HSE06 gives a Si dangling bond (backed by two Si and one Ge) near the interface of HfO2/SiO2 on Si0.75Ge0.25(001) strained to Si (0.4 Å into the Si0.75Ge0.25 from interface 1, the upper (001) face of Si0.75Ge0.25 against SiO2, total charge +1, reaction: Si-H + H in a bond of the channel → bare Si + H2) (remark: one path at one site in one model; the reactants have a lower arrangement; this method missed its lab check) an energy of the initial state relative to the neutral dangling bond alone, H2 in the gas and a hole at the valence edge of Si0.75Ge0.25 of -0.19 eV.

HISS gives a Si dangling bond (backed by three Si, a centre of the Pb family) near the interface of SiO₂ on Si₀.₇₅Ge₀.₂₅(110) strained to the silicon lattice (0.9 Å into the Si0.75Ge0.25 from interface 1, total charge +1, reaction: Si-H + H on an anion → bare Si + H2) (remark: one path at one site in one model; the same calculation in HSE06 missed its lab check) an energy of the initial state relative to the neutral dangling bond alone, H2 in the gas and a hole at the valence edge of Si0.75Ge0.25 of -0.43 eV, an energy of the transition state relative to the neutral dangling bond alone, H2 in the gas and a hole at the valence edge of Si0.75Ge0.25 of 0.50 eV and an energy of the final state relative to the neutral dangling bond alone, H2 in the gas and a hole at the valence edge of Si0.75Ge0.25 of 0.06 eV.